Q: What does TASK give for HIrS2 (Pmn21) (remark: doubtful)?
A: The reflectance R at λ = 589 nm is 40.15 %, the index of refraction at 589 nm is 3.541 and the imaginary part of the refractive index at 589 nm is 1.745.